Computed values

With r²SCAN, we obtain for MgSeO₃ (#62) a total magnetic moment per atom of 0.0 μB per atom.
With rev-vdW-DF2, we obtain for ilmenite NaSbO₃ (#148) a total magnetic moment per atom of 0.0 μB per atom.
Calculations on Mg₂Hg₈SeS₉ (#5) with r²SCAN+rVV10 yield a total magnetic moment per atom of 0.0 μB per atom.
With r²SCAN, we obtain for La3CuAl2O9 (P-3c1) a total magnetic moment per atom of 0.0 μB per atom.